DFT results

compound & space group & system & method & remark & result & experimental value \\
\hline
rhombohedral RuGaF6 & #148 & neutral Ga on the Ru site (Ga_Ru), 32-atom cell & HLE16 & - & net spin magnetization integrated over the cell 3 μB; largest atomic spin magnetic moment 0.949 μB & - \\
monoclinic In8Te3Se2S3 & #8 & neutral Te vacancy (V_Te) (site 1 of 3), 48-atom cell, from the pure elements & r2SCAN & - & energy of formation 0.5 eV & - \\
monoclinic Hf5MnSb2 & #15 & neutral Mn vacancy (V_Mn), 32-atom cell & PBEsol & - & density of states within about 0.4 eV of the Fermi energy 0.902 states/eV per atom; largest atomic spin magnetic moment 0.000 μB & - \\
rhombohedral Y8SiTe3Se3 & #166 & neutral Se on the Te site (Se_Te), 30-atom cell, from the pure elements & MACE-MPA-0 (machine-learned potential) & - & energy of formation -0.8 eV & - \\
monoclinic Zn2Si3O8 & #12 & neutral Zn vacancy (V_Zn), 26-atom cell & HSE12s & doubtful: the moment doesn't fit the electron count, so bands are partly filled on this k-mesh & calculated largest Eg near the Fermi energy 3.680 eV; calculated E_gap (HOMO-LUMO) 0.000 eV; net spin magnetization integrated over the cell 1 μB; largest atomic spin magnetic moment 0.579 μB & - \\
orthorhombic Ti3CN2(001) slab & #63 & 8.5 Å film & r2SCAN & - & average nearest-neighbor distance 2.050 Å; distance between the top and bottom atomic planes of the slab 6.536 Å; smallest interatomic separation 1.960 Å & - \\
Hf2Ti2SnS10 & - & Te on the S site (Te_S) (next to 1 Sn and 2 Ti) in a sheet, 1 in 30 & PBEsol & - & ionization potential 6.0 eV & - \\
trigonal MgZn5S4Se2 & #156 & Sb on the Se site (Sb_Se) (next to 3 Mg and 1 Zn), 1 in 6 & SevenNet-0+D3(BJ) (machine-learned potential) & - & substitutional energy 2.6 eV & - \\
tetragonal Zr5AgIn4 & #123 & Hg on the In site (Hg_In) (site 1 of 2), 1 in 16 & r2SCAN & - & density of states within about 0.4 eV of the Fermi energy 0.639 states/eV per atom & - \\
monoclinic SrCaMg4O6 & #12 & - & PBEsol & - & electron band mass 0.38 m_e & - \\
monoclinic Pt2Co5Al7 & #10 & - & SevenNet-l3i5 (machine-learned potential) & - & elastic-constant Debye temperature TD 371.5 K & - \\
orthorhombic La4Pt3Zn & #25 & Cd on the Zn site (Cd_Zn), 1 in 4 & HSE06 & - & density of states within about 0.4 eV of the Fermi energy 0.642 states/eV per atom & - \\
orthorhombic Nb3B4(100) slab & #71 & 4.7 Å film & PBEsol & - & work function 4.3 eV & Nb3B4 (Immm): work function 3.89 eV (298 K) \\
Mg4Cu2Zn & R-3m & (0001) surface, 7.0 Å film & PBEsol & doubtful & density of states within about 0.2 eV of the Fermi energy 0.385 states/eV per atom & - \\
rhombohedral Th2S2SeH2 & #166 & 2D slab, 2 layers & rVV10 & - & ionization potential 7.2 eV & - \\
trigonal Hg3In2GaTe3I3 & #157 & - & r²SCAN+D3(BJ) & - & harmonic average of the effective mass of holes over crystal directions 0.343 m_e; isotropic shear modulus μ (Hill approximation) 10.61 GPa; polycrystalline Young's modulus (Hill) 27.04 GPa; HgGaTeI–HgInTeI mixing energy (P3m1 endmembers as reference) 0.450 meV/atom; Poisson's ratio (Hill) 0.274 & - \\
monoclinic KTcCl3 & #9 & neutral K vacancy (V_K) (site 1 of 2), 40-atom cell & PBEsol & - & net spin magnetization integrated over the cell 0.998 μB; largest atomic spin magnetic moment 0.398 μB & - \\
monoclinic Pt3S4Te2 & #12 & neutral Te vacancy (V_Te), 27-atom cell & HSE06+D3(BJ) & - & calculated E_gap (HOMO-LUMO) 0.000 eV & - \\
MnAl3 & P42/mnm & - & r²SCAN+rVV10 & - & largest atomic spin magnetic moment 1.175 μB & - \\
Ag2RuBr6 & - & neutral Ru vacancy (V_Ru) in a sheet, 36-atom cell & PBEsol & - & work function 6.1 eV & - \\
orthorhombic Mg5Pt6In & #71 & - & optPBE-vdW & - & density of states within about 0.4 eV of the Fermi energy 0.246 states/eV per atom & - \\
orthorhombic Sr2PbGe2(100) slab & #65 & 4.0 Å film & r2SCAN & - & surface energy σ 0.8 J/m2 & - \\
VCr4Al & F-43m & neutral V vacancy, 24-atom cell, from the pure elements & PBEsol & - & energy of formation 4.9 eV & - \\
Y2BiPS2 & P-4m2 & - & SG4 & - & average volume per atom 21 Å³/atom & - \\